We ran PBE0 on ZrGeTe4 (Cmc21) and found that its energy of formation is -0.64 eV per atom.